formula  space group  system  functional  result
RbCrF6  R-3  -1.2% biaxial strain in the (0001) plane  r2SCAN meta-GGA  min. optical phonon freq. at Γ (imag. as negative) -427.3 cm-1
Al2CO  P-4m2  +1% biaxial strain in the (001) plane  r2SCAN meta-GGA  min. optical phonon freq. at Γ (imag. as negative) 313.3 cm-1; average κ_L at 300 K 49.80 W/(m K); κ_L perpendicular to c at 300 K 57.08 W/(m K); c-axis κ_lat at 300 K 35.23 W/(m K); directionally averaged lattice thermal conductivity at 300 K without isotope scattering 49.90 W/(m K)
Nb4Co  I4/m, tetragonal  -  HSE06 hybrid DFT  min. optical phonon freq. at Γ (imag. as negative) 127.6 cm-1
LaCu2Ga3  P6/mmm, hexagonal  -  HISS  min. optical phonon freq. at Γ (imag. as negative) 90.41 cm-1